{"compound": "Zn2PBr", "system": "sheet, two layers, parallel, Br over Br", "method": "DFT-r2SCAN", "remark": "doubtful", "ionisation energy [eV]": 4.46}
{"compound": "LaBiTe2F2", "space_group": "P3m1", "system": "1 + 1 superlattice", "method": "DFT-r2SCAN", "E_form [eV atom⁻¹]": -2.00}
{"compound": "WS2", "system": "free-standing 2D crystal, bilayer, parallel stacking, S over W", "method": "DFT (LDA)", "interlayer binding energy Eb of the two sheets [J/m2]": 0.196}
{"compound": "WSeTe", "system": "free-standing 2D crystal", "method": "DFT-r2SCAN", "remark": "doubtful", "ionisation energy [eV]": 5.46}